DFT results

Crystal	System	Method	Remark	Result
molybdenum (110) surface with an ordered (2×1) oxygen adlayer in three-fold hollows at half-monolayer coverage	reaction Hf(NMe2)4 → C8H23HfN4* + H* (by C-H scission, on the surface's metal atoms; Hf(NMe2)4 = tetrakis(dimethylamido)hafnium), surface cell area 1.12 nm², p = 10 Pa	transition-state theory on rev-vdW-DF2//r²SCAN+rVV10	this method missed its lab check on sticking probabilities; a lower path may exist; crowded by its periodic images; other bonds change too; with estimated vibrations	log10 of the reverse rate constant in s⁻¹ (250 °C) 8.9; log10 of the reaction probability per collision (250 °C) 0.0
bare Cu(111)	reaction Hf(NMe2)4 → C8H23HfN4* + H* (by C-H scission; Hf(NMe2)4 = tetrakis(dimethylamido)hafnium) at a full inhibitor layer of ethanethiol (bound by EtSH → C2H5S* + ½ H2; 6.1 per nm²), less one molecule per cell,, 1.48 nm² cell, gas at 10 Pa	transition-state theory on optB88-vdW//r²SCAN+rVV10	not checked against measurements; a product has no bond to the surface, and might desorb; an unconfirmed saddle; with estimated vibrations	log10 of the reverse rate constant in s⁻¹ (250 °C) 9.0
bare W(110)	reaction MoCl5 → MoCl4* + Cl* at a full inhibitor layer of butylphosphonic acid (bound by BuPO3H2 → PC4H10O3* + ½ H2; 5.4 per nm²), 1.48 nm² cell, gas at 10 Pa	transition-state theory on optB88-vdW//r²SCAN+rVV10	not checked against measurements; a product has no bond to the surface, and might desorb; an unconfirmed saddle; each molecule is taken to wait as the bound ion; other bonds change too; with estimated vibrations	log10 of the reverse rate constant in s⁻¹ (400 °C) 8.1
TiN (100), bare	reaction MoO2Cl2 → MoO2Cl* + Cl* at a full inhibitor layer of pivalic acid (bound by tBuCOOH → C5H9O2* + ½ H2; 3.9 per nm²), surface cell area 1.78 nm², p = 10 Pa	transition-state theory on optB88-vdW//r²SCAN+rVV10	not checked against measurements; a product has no bond to the surface, and might desorb; its electronic state is in doubt; the reference layer relaxed to a lower form; with estimated vibrations	log10 of the reverse rate constant in s⁻¹ (400 °C) 7.6
a-Al2O3 with a surface OH coverage of 7.2 per nm²	reaction O-H* + Ru(cymene)(chd) → O-Ru(cymene)(chd·H)* (Ru(cymene)(chd) = (1,3-cyclohexadiene)(p-cymene)ruthenium), surface cell area 1.11 nm², p = 10 Pa	transition-state theory on optB88-vdW//r²SCAN+rVV10	r2SCAN+rVV10 missed its lab check on sticking probabilities; a lower path may exist; crowded by its periodic images; one patch of a glass that a learned potential made; the saddle may be that of another motion; the slab has a lower form	log10 of the reverse rate constant in s⁻¹ (250 °C) 10.4
clean Ru(0001)	reaction Si(nPr)Cl3 → SiC3H7Cl* + Cl* + Cl* (in which further bonds part too; Si(nPr)Cl3 = trichloro(propyl)silane), surface cell area 1.01 nm², p = 10 Pa	transition-state theory on rev-vdW-DF2//r²SCAN+rVV10	this method missed its lab check on sticking probabilities; other bonds change too	log10 of the reverse rate constant in s⁻¹ (250 °C) -17.6
a-HfO2 with a surface OH coverage of 6.7 per nm²	reaction O-H* + Hf(OtBu)4 → O-Hf(OtBu)3* + tBuOH (Hf(OtBu)4 = tetrakis(tert-butoxo)hafnium) at a full inhibitor layer of acetic acid (bound by AcOH + OH* → C2H3O2* + H2O; 6.7 per nm²), less one molecule per cell,, surface cell area 1.19 nm², p = 10 Pa	transition-state theory on rev-vdW-DF2//r²SCAN+rVV10	not checked against measurements; a higher saddle may lie on the way; a surface atom is drawn up, over an unknown barrier; an unconfirmed saddle; one patch of a glass that a learned potential made; with estimated vibrations	log10 of the reverse rate constant in s⁻¹ (250 °C) 10.2; log10 of the reaction probability per collision (250 °C) -14.4
amorphous Si3N4 with 4.3 NH2 and 4.3 NH per nm²	reaction N-H* + WOCl4 → N-WOCl3* + HCl, 1.16 nm² cell, gas at 10 Pa	transition-state theory on rev-vdW-DF2//r²SCAN+rVV10	this method missed its lab check on sticking probabilities; its edge-sharing tetrahedra may be unusually reactive; one patch of a glass that a learned potential made; the saddle may be that of another motion; the slab has a lower form	log10 of the reverse rate constant in s⁻¹ (250 °C) 12.2; log10 of the reaction probability per collision (250 °C) 0.0
a-TiO2 with a surface OH coverage of 4.1 per nm²	reaction C2H3O2* + H2O → AcOH + OH* at a full inhibitor layer of acetic acid (bound by AcOH + OH* → C2H3O2* + H2O; 4.1 per nm²), surface cell area 1.46 nm², p = 10 Pa	transition-state theory on r²SCAN+rVV10	this method missed its lab check on layers' densities and losses; one patch of a glass that a learned potential made	log10 of the reverse rate constant in s⁻¹ (250 °C) 12.7; Arrhenius activation energy of desorption of the gaseous product (250 °C) 1.27 eV; log10 of the prefactor of desorption of the gaseous product in s⁻¹ (250 °C) 17.5; log10 of the rate constant of desorption of the gaseous product in s⁻¹ (250 °C) 5.3; log10 of the reaction probability per collision (250 °C) -3.8